{"formula": "hexagonal WC", "sg": "P-6m2", "lab value": "C44 = 328 GPa (single crystal), Poisson's ratio = 0.22 (298 K), longitudinal speed of sound = 7.04 km/s (ceramic, hot-pressed, 2.8 wt% W2C, about 1% porosity), transverse speed of sound = 4.3 km/s (ceramic, hot-pressed, 2.8 wt% W2C, about 1% porosity), Debye temperature = 621 K (calorimetric, per gram-atom of alloy, low-temperature heat capacity)", "xc": "MACE-MPA-0 (machine-learned potential)", "C44 [GPa]": 231.2, "VRH Poisson's ratio": 0.280, "speed of sound (longitudinal, polycrystalline) [km s⁻¹]": 7.260, "polycrystalline transverse sound velocity [km s⁻¹]": 4.013, "θ_D from elastic constants [K]": 613.2}
{"formula": "GaRhZr", "sg": "P-6m2", "xc": "HSE06", "density of electronic states g(E) within roughly 0.2 eV on either side of the Fermi level [states/eV per atom]": 0.449, "average v_F [10⁵ m/s]": 5.382, "E − E(P-62m) [meV atom⁻¹]": 121.2}
{"formula": "Co4Fe3Ga2", "sg": "P-3m1", "xc": "SevenNet-l3i5 (machine-learned potential)", "formation enthalpy [eV atom⁻¹]": -0.21}
{"formula": "Ge3In2Te6", "sg": "R-3m", "xc": "optB88-vdW", "density of electronic states g(E) within roughly 0.4 eV on either side of the Fermi level [states/eV per atom]": 0.287}
{"formula": "AuNb8", "sg": "I4/mmm", "xc": "PBEsol", "density of electronic states g(E) within roughly 0.2 eV on either side of the Fermi level [states/eV per atom]": 0.862, "Voigt–Reuss–Hill shear modulus [GPa]": 53.00, "Hill Young's modulus E_H [GPa]": 145.5, "C11 [GPa]": 262.8, "C12 [GPa]": 166.5, "C13 [GPa]": 144.8}
{"formula": "FePSe", "sg": "Immm", "xc": "PBEsol", "atomic volume [Å3/atom]": 14.1}
{"formula": "CdPo", "sg": "F-43m", "xc": "HSE06", "Voigt–Reuss–Hill shear modulus [GPa]": 11.98, "Hill Young's modulus E_H [GPa]": 32.20, "C11 [GPa]": 44.18, "C12 [GPa]": 29.44, "C44 [GPa]": 16.59, "VRH Poisson's ratio": 0.344}
{"formula": "MoNb2Se8W", "sg": "Pm", "case": "under biaxial strain of +2% in the (001) plane", "xc": "HSE06+D3(BJ)", "calculated VBM–CBM gap [eV]": 0.00}
{"formula": "Pt2Sn3", "sg": "P2_1/m", "xc": "MS-PBEl", "remark": "doubtful: it includes the strain energy of another functional's geometry", "E − E(P63/mmc) [meV atom⁻¹]": 94.28}
{"formula": "Hg3Pb2SSe4", "sg": "R3m", "xc": "BEEF-vdW", "formation enthalpy [eV atom⁻¹]": -0.27}
{"formula": "ordered Cd0.5Zn0.5Se", "sg": "Pmc2_1", "xc": "PBEsol", "formation enthalpy [eV atom⁻¹]": -0.61}
{"formula": "Al2As2In3Sb3", "sg": "R3m", "xc": "PBEsol", "atomic volume [Å3/atom]": 29.7}
{"formula": "CaScZn2Ge2", "sg": "P-3m1", "xc": "LDA", "density of electronic states g(E) within roughly 0.2 eV on either side of the Fermi level [states/eV per atom]": 0.383}
{"formula": "Sr2CoN2O8", "sg": "C2/m", "xc": "HLE16", "maximum spin magnetic moment on a single atom [μ_B]": 2.530}
{"formula": "fluorite NpO2", "xc": "HSEsol", "maximum spin magnetic moment on a single atom [μ_B]": 2.684}
{"formula": "C5H16N2O10P2", "sg": "P-1", "xc": "rVV10", "cell length a [Å]": 6.829, "length of lattice vector b [Å]": 9.534, "unit cell dimension c [Å]": 10.51, "theoretical density [g/cm³]": 1.782, "avg. NN distance r_NN [Å]": 1.144, "minimum first-shell distance around O [Å]": 0.981}
{"formula": "Ca7As3O2", "sg": "I4/mmm", "xc": "MACE-MPA-0 (machine-learned potential)", "Voigt–Reuss–Hill shear modulus [GPa]": 34.77, "Hill Young's modulus E_H [GPa]": 83.76, "C11 [GPa]": 105.4, "C12 [GPa]": 18.87, "C13 [GPa]": 23.69, "C33 [GPa]": 83.62}
{"formula": "LiSbSr", "sg": "P6_3/mmc", "xc": "optPBE-vdW", "hole effective mass (harmonic mean over directions) [m₀]": 0.207, "Voigt–Reuss–Hill shear modulus [GPa]": 27.91, "Hill Young's modulus E_H [GPa]": 65.72, "C11 [GPa]": 80.15, "C12 [GPa]": 14.40}
{"formula": "Al4As3In2P3", "sg": "P3m1", "case": "under biaxial strain of -1.5% in the (0001) plane", "xc": "PBEsol", "hole effective mass (harmonic mean over directions) [m₀]": 0.246, "E(ε) − E(0) [meV atom⁻¹]": 5.198, "average of the two in-plane principal stresses (tension taken as positive) [GPa]": -2.409}
{"formula": "FeYZn5", "sg": "P4/mmm", "xc": "MACE-MPA-0 (machine-learned potential)", "remark": "not the ground state", "Voigt–Reuss–Hill shear modulus [GPa]": 30.75, "Hill Young's modulus E_H [GPa]": 79.94, "maximum zone-centre phonon frequency ω_max of the modelled cell [1/cm]": 219.4, "VRH Poisson's ratio": 0.300, "speed of sound (longitudinal, polycrystalline) [km s⁻¹]": 4.173, "polycrystalline transverse sound velocity [km s⁻¹]": 2.232}
{"formula": "FeMnSi2Y", "sg": "F222", "case": "I-4m2-ordered", "xc": "PBEsol+DMFT", "calculated VBM–CBM gap [eV]": 0.00}
{"formula": "As2La2SSc4", "sg": "Cm", "case": "under biaxial strain of -2.4% in the (001) plane", "xc": "r2SCAN", "E(ε) − E(0) [meV atom⁻¹]": 9.536, "average of the two in-plane principal stresses (tension taken as positive) [GPa]": -2.615}
{"formula": "Ag2GeHgS2Se2", "sg": "Fmm2", "xc": "MGGAC", "calculated minimum direct energy gap [eV]": 0.799}
{"formula": "AuRhScSn", "sg": "I-4m2", "xc": "LAK", "remark": "doubtful: it includes the strain energy of another functional's geometry", "formation enthalpy [eV atom⁻¹]": -0.53}